DFT results

hydroxylated m-ZrO2(-111) at a bridging OH coverage of 4.5 nm⁻², surface Zr atom (bonded to 7 O, and to F of the adsorbate; 1.7 Å below the adsorbate-free surface's top heavy atom) beside intact adsorbed BF3, adsorbed at a surface density of 0.75 × 10¹⁴ per cm² | r²SCAN ΔSCF on r²SCAN+rVV10 geometries (remark: its lab check passed, but had no case like this; a bond of the surface opens; less sure for a transition metal in a compound) | binding energy offset of the zirconium 3d5/2 photoemission peak from the substrate's own peak 0.33 eV | ΔBE_initial(Zr 3d5/2) vs. substrate peak 0.20 eV | Zr 3d5/2 XPS shift due to final-state effects, measured from the substrate's own peak 0.13 eV